First-principles data

Calculations on a vacancy–N defect pair (Vac_Al–N_O) in rhombohedral perovskite lanthanum aluminum oxide with HSE06 (remark: the host may rearrange around N_O–v_Al(+4)) yield a total magnetization for charge state q = +4 of 0 Bohr magnetons.